At the MACE-MPA-0 (machine-learned potential) level, TaAlB4 (Pmmm) shows a compression modulus of 278 GPa.